With HSE06-D3(BJ)//r2SCAN+rVV10, we obtain for the reaction Al-O-H* + LaCp3 → Al-O-La(C5H5)2* + CpH (next cycle's ligand exchange; following O-H* + AlMe3 → O-AlMe2* + CH4 and then O-AlMe2* + H2O → O-AlMe(OH)* + CH4 and then O-AlMe(OH)* + H2O → O-Al(OH)2* + CH4; the grafted Al is bonded to one O and one OH of the surface) on OH-terminated α-cristobalite SiO2(101) with 4.9 OH nm⁻² as single silanols (1.63 nm² cell) (remark: the reference surface relaxed to a lower form; the starting fragment isn't quite the equation's) a computed initial band gap Eg of the thin slab with its surface states of 7.18 eV, a highest occupied level of the slab relative to the vacuum level before the reaction of -8.50 eV, an E_LUMO − E_vac of the slab before reaction of -1.32 eV, a computed energy gap of the thin slab including surface states at the reaction's saddle point of 4.12 eV, a computed energy gap of the reacted thin slab including surface states once any gaseous product has left of 4.52 eV and an energy of the slab's highest occupied state with respect to vacuum after reaction and desorption of any gaseous byproduct of -6.19 eV.